Computed values

cobalt silicide CoSi2 in Fm-3m, freestanding (111) thin film (t = 3.07 nm), 30 atomic layers, both faces Si-terminated and cut 0.77 Å above the next Co layer, with 8.2 N atoms/nm² adsorbed in an ordered layer on the top face, 300 K, current along [10-1], by projection on atomic spheres by r²SCAN (remark: the adsorbed layer is unstable against desorbing as molecules) -> fraction of the ballistic conductance carried by layer 12 from the top (Si) 1.0 %, fraction of the ballistic conductance carried by layer 13 from the top (Si) 1.0 %, fraction of the ballistic conductance carried by layer 14 from the top (Co) 7.8 %, fraction of the ballistic conductance carried by layer 15 from the top (Si) 1.0 %, fraction of the ballistic conductance carried by layer 16 from the top (Si) 1.0 %, fraction of the ballistic conductance carried by layer 17 from the top (Co) 7.2 %
monoclinic ZrO2(010) between TiN(001) electrodes with 5.5 more O per nm², O atom (bonded to 4 Zr at 2.16 to 2.46 Å; 2.8 Å from the defect's centre; 4.4 Å into the monoclinic ZrO2(010) from the electrode's outer plane) at Cl on O's site (2.1 Å into the monoclinic ZrO2(010) from the electrode's outer plane) in a stack by r2SCAN ΔSCF (remark: atoms' shifts narrowly missed their lab check; one small model of the interface; the oxide's binding energies are probably too high) -> O 1s BE (vs. EF, calibrated to one measured line) 530.55 eV